InBiSb₂Se₆ (Cm, no. 8)
functional: rVV10
remark: without LO-TO splitting
maximum zone-center phonon frequency (no LO-TO splitting): 187 1/cm

TaNbNi2Al4 (Cm)
functional: PBEsol
remark: without LO-TO splitting
maximum zone-center phonon frequency (no LO-TO splitting): 381 1/cm